Computed values

As measured, Si (Cmcm) has a density of 2.163 g/cm³ (Si24). As measured, Si (diamond type, Fd-3m) has a cohesive energy of 4.68 eV per atom (Born-Haber cycle). Within DFT (r2SCAN), open-framework Si (Si24) is found to have a density of 2.15 g/cm3, an energy above the lowest-energy combination of other phases of 110 meV atom⁻¹ and a cohesive energy of 4.56 eV atom⁻¹.
Within DFT (r2SCAN), WFeNdNaO6 (P21, No. 4) is found to have a density of 7.01 g/cm3 and an energy above the lowest-energy combination of other phases of 21 meV atom⁻¹.
Within DFT (PBEsol), AuHf (Pm-3m, No. 221) is found to have a density of 16.45 g/cm3, an energy above the lowest-energy combination of other phases of 125 meV atom⁻¹ and a total density of states (TDOS) at EF of 1.21 per eV per atom.
Within DFT (r2SCAN), LiPdTl4 (I4/mcm) is found to have a density of 10.96 g/cm3, an energy above the lowest-energy combination of other phases of 2 meV atom⁻¹, a cohesive energy of 2.51 eV atom⁻¹ and a total density of states (TDOS) at EF of 0.35 per eV per atom.
Sn2InCo3 (P6/mmm, No. 191) was studied in r²SCAN+rVV10, where its density equals 8.64 g/cm3, its energy above the lowest-energy combination of other phases equals 16 meV atom⁻¹, its cohesive energy equals 4.08 eV atom⁻¹ and its total density of states (TDOS) at EF equals 0.31 per eV per atom.
Within DFT (r2SCAN), MnIrO4 (Cmmm) is found to have a density of 8.56 g/cm3, an energy above the lowest-energy combination of other phases of 35 meV atom⁻¹, a cohesive energy of 5.06 eV atom⁻¹ and a total density of states (TDOS) at EF of 0.26 per eV per atom.
Within r²SCAN+rVV10, Hf2NbIn (P4/mmm) is found to have a density of 11.36 g/cm3, an energy above the lowest-energy combination of other phases of -3 meV atom⁻¹, a cohesive energy of 5.89 eV atom⁻¹ and a total density of states (TDOS) at EF of 0.83 per eV per atom.
Within DFT (r2SCAN), Ti5CN4 (C2/m, No. 12) is found to have a density of 5.31 g/cm3, an energy above the lowest-energy combination of other phases of 2 meV atom⁻¹, a cohesive energy of 6.79 eV atom⁻¹ and a total density of states (TDOS) at EF of 0.33 per eV per atom.
SrMgCl4 (I41/a) was studied in r²SCAN+rVV10, where its density equals 2.74 g/cm3, its energy above the lowest-energy combination of other phases equals 32 meV atom⁻¹ and its cohesive energy equals 4.05 eV atom⁻¹.
Ta2Cr3Si (P63/mmc) was studied in DFT (r2SCAN), where its density equals 11.13 g/cm3, its energy above the lowest-energy combination of other phases equals 22 meV atom⁻¹, its cohesive energy equals 5.46 eV atom⁻¹ and its total density of states (TDOS) at EF equals 0.31 per eV per atom.
Hf5BSb3 (P63/mcm, No. 193) was studied in DFT (r2SCAN), where its density equals 12.09 g/cm3, its energy above the lowest-energy combination of other phases equals -10 meV atom⁻¹, its cohesive energy equals 5.75 eV atom⁻¹ and its total density of states (TDOS) at EF equals 0.29 per eV per atom.
Within DFT (r2SCAN), La2Fe2Ni15 (R-3m) is found to have a density of 8.60 g/cm3, an energy above the lowest-energy combination of other phases of 47 meV atom⁻¹, a cohesive energy of 4.71 eV atom⁻¹ and a total density of states (TDOS) at EF of 0.87 per eV per atom.
Ag3Te2 (P-421m, No. 113) was studied in r²SCAN+rVV10, where its density equals 7.55 g/cm3, its energy above the lowest-energy combination of other phases equals 37 meV atom⁻¹, its cohesive energy equals 2.94 eV atom⁻¹ and its total density of states (TDOS) at EF equals 0.74 per eV per atom.
Within DFT (r2SCAN), Al2AgLi2 (R-3m, No. 166) is found to have a density of 3.84 g/cm3, an energy above the lowest-energy combination of other phases of -13 meV atom⁻¹, a cohesive energy of 2.87 eV atom⁻¹ and a total density of states (TDOS) at EF of 0.17 per eV per atom.
Cu3Mg2Y3 (Cmcm, No. 63) was studied in DFT (r2SCAN), where its density equals 4.84 g/cm3, its energy above the lowest-energy combination of other phases equals 49 meV atom⁻¹, its cohesive energy equals 3.61 eV atom⁻¹ and its total density of states (TDOS) at EF equals 0.78 per eV per atom.
HgNd2O4 (C2/m, No. 12) was studied in r²SCAN+rVV10, where its density equals 7.96 g/cm3 and its energy above the lowest-energy combination of other phases equals -65 meV atom⁻¹.